First-principles data

Formula; Symmetry; System; Functional; IP [eV]
alpha-cobalt(II) metavanadate(001); C2/m, #12; top layer O, then V, from the bulk band edges; r2SCAN+U; 6.73